Calculations on a free-standing (-101) film of 8 cation layers cut from monoclinic (P21/c) ZrO2 (with 1 HCl taken up on each face per 35 Å² cell) with r2SCAN+rVV10 (remark: not checked against measurements) yield an average cation Bader charge in cation layer 1 from the surface (averaged over both surfaces) of 2.64 e, an average cation Bader charge in cation layer 2 from the surface (averaged over both surfaces) of 2.68 e, an average cation Bader charge in cation layer 3 from the surface (averaged over both surfaces) of 2.67 e and an average cation Bader charge in cation layer 4 from the surface (averaged over both surfaces) of 2.67 e. Calculations on a Pca2_1 HfO2 (111) slab in vacuum (4 cation layers) (polar axis c, 1×2 cell, with 1 × (O²⁻ added on the positive face and O²⁻ taken off on the negative face) per 90 Å² cell) with r2SCAN+rVV10 (remark: not checked against measurements) yield a cation Bader charge averaged over cation layer 1 (layer 1 at the positive polar face) of 2.62 e, a cation Bader charge averaged over cation layer 2 (layer 1 at the positive polar face) of 2.66 e, a cation Bader charge averaged over cation layer 3 (layer 1 at the positive polar face) of 2.67 e and a cation Bader charge averaged over cation layer 4 (layer 1 at the positive polar face) of 2.63 e. With r2SCAN+rVV10, we obtain for a Pca2_1 Hf0.5Zr0.5O2 (001) slab in vacuum (4 cation layers) (polar axis c, Hf and Zr in alternate planes, with 1 × (OH⁻ added on the positive face and H⁺ added on the negative face) per 26 Å² cell) (remark: not checked against measurements) a cation Bader charge averaged over cation layer 1 (layer 1 at the positive polar face) of 2.63 e, a cation Bader charge averaged over cation layer 2 (layer 1 at the positive polar face) of 2.67 e, a cation Bader charge averaged over cation layer 3 (layer 1 at the positive polar face) of 2.67 e and a cation Bader charge averaged over cation layer 4 (layer 1 at the positive polar face) of 2.62 e. With r2SCAN+rVV10, we obtain for a free-standing brookite TiO2(100) slab with 6 cation layers (indexed on a 9.2 × 5.4 × 5.1 Å cell, at +2% biaxial strain, bare) (remark: not checked against measurements) an average cation Bader charge in cation layer 1 from the surface (averaged over both surfaces) of 2.25 e, an average cation Bader charge in cation layer 2 from the surface (averaged over both surfaces) of 2.35 e and an average cation Bader charge in cation layer 3 from the surface (averaged over both surfaces) of 2.35 e. With r2SCAN+rVV10, we obtain for a free-standing (10-10)-cut membrane of corundum-structured Al2O3 (R-3c) comprising 12 cationic layers (indexed on a 4.8 × 4.8 × 13.0 Å cell, at -2% biaxial strain, bare) (remark: not checked against measurements) an average cation Bader charge in cation layer 1 from the surface (averaged over both surfaces) of 2.49 e, an average cation Bader charge in cation layer 2 from the surface (averaged over both surfaces) of 2.51 e, an average cation Bader charge in cation layer 3 from the surface (averaged over both surfaces) of 2.51 e, an average cation Bader charge in cation layer 4 from the surface (averaged over both surfaces) of 2.52 e, an average cation Bader charge in cation layer 5 from the surface (averaged over both surfaces) of 2.52 e and an average cation Bader charge in cation layer 6 from the surface (averaged over both surfaces) of 2.52 e. Calculations on a freestanding (001)-oriented rutile GeO2 (P42/mnm) film 10 cation layers thick (bare) with r2SCAN+rVV10 (remark: not checked against measurements) yield an average cation Bader charge in cation layer 1 from the surface (averaged over both surfaces) of 2.38 e, an average cation Bader charge in cation layer 2 from the surface (averaged over both surfaces) of 2.53 e, an average cation Bader charge in cation layer 3 from the surface (averaged over both surfaces) of 2.58 e, an average cation Bader charge in cation layer 4 from the surface (averaged over both surfaces) of 2.58 e and an average cation Bader charge in cation layer 5 from the surface (averaged over both surfaces) of 2.59 e.